Computed values

orthorhombic Y$_5$MgZn$_6$ (Immm, no. 71)
functional: r2SCAN
Re ε$_r$ at 633 nm wavelength: 2.3
ε$_2$ at 633 nm: 18

orthorhombic Mg$_5$GaSn$_6$ (Cmmm, no. 65)
functional: r2SCAN
number of 4s electrons per gallium atom in filled states: 1.6
centroid of the occupied Ga 4s PDOS (E$_F$ = 0): -4.99 eV
number of 4p electrons per gallium atom in filled states: 1.9
centroid of the occupied Ga 4p PDOS (E$_F$ = 0): -4.19 eV
number of 5s electrons per tin atom in filled states: 1.7
centroid of the occupied Sn 5s PDOS (E$_F$ = 0): -7.06 eV

HfCuZnSn (Pmmm)
functional: r2SCAN
mean imaginary part of the interband dielectric function from 800 to 2500 nm: 19

triclinic C$_4$H$_7$NO$_6$P$_2$S$_2$ (P-1, no. 2)
functional: r2SCAN+rVV10
average Bader volume of C: 10.3 Å³
average Bader volume of H: 3.0 Å³
average Bader volume of P: 3.4 Å³
average Bader volume of O: 17.4 Å³
average Bader volume of N: 12.5 Å³
average Bader volume of S: 22.8 Å³

orthorhombic BaCoPuSe$_3$ (Cmcm, no. 63)
functional: r2SCAN+rVV10
N(E$_F$): 0.039 per eV per atom

triclinic CaMn$_4$Si$_5$O$_{15}$ (P-1, no. 2)
functional: r2SCAN+U shifted to the HSE06 gap
static index of refraction (electronic only): 1.70
ε$_∞$: 2.89
refractive index n (λ = 589 nm): 1.72
birefringence Δn at long wavelengths: 0.010
birefringence Δn at 589 nm: 0.011
ν$_d$: 58
observed: refractive index = 1.729 (rhodonite, at 589 nm, least principal value), size of the birefringence = 0.013 (rhodonite, single crystal)

monoclinic CsGaHP$_3$O$_{10}$ (P2/c, no. 13)
functional: HSE06
calculated band gap: 7.01 eV

monoclinic Ca$_2$VF$_8$ (C2/m, no. 12)
functional: r2SCAN+U
atomic volume: 13.1 Å3/atom

Sc4Pt5In (P4/mmm)
functional: r2SCAN
resistivity–mean free path product along the worst axis: 15.4 ×10⁻¹⁶ Ω m²

Tl2YGaCl6 (R-3)
functional: r2SCAN+rVV10
enthalpy of formation: -1.71 eV per atom

PbCrF5 (C2/c)
functional: r2SCAN+U
NN Cr–F separation: 1.88 Å
NN Pb–F separation: 2.38 Å

orthorhombic CuNiCrO$_4$ (Imma, no. 74)
functional: r2SCAN+U
principal component of the electric field gradient at the copper site: 14.0 ×10²¹ V/m²
Cu quadrupolar asymmetry parameter η$_Q$: 0.92
abs(C$_Q$) for Cu: 74.2 MHz
highest ν$_{NQR}$(Cu): 42.0 MHz
principal component of the electric field gradient at the nickel site: -1.92 ×10²¹ V/m²
Ni quadrupolar asymmetry parameter η$_Q$: 0.03

orthorhombic BaAu$_3$Ga$_2$ (Cmcm, no. 63)
functional: r2SCAN
interband part of Im ε(ω) at a photon energy of 3 eV: 11
interband part of Im ε(ω) at a photon energy of 5 eV: 5.2

tetragonal Ca$_3$Ga$_2$O$_6$ (I4/mmm, no. 139)
functional: r2SCAN
E(VB) − E(VB−1): 0.17 eV

tetragonal KZnIn$_6$ (P4/mmm, no. 123)
functional: r2SCAN
average Bader charge of K: 0.77 e
average Bader charge of Zn: -0.21 e
average Bader charge of In: -0.09 e

orthorhombic Fe$_2$RhPd$_3$ (Cmmm, no. 65)
functional: r2SCAN
atomic volume: 14.1 Å3/atom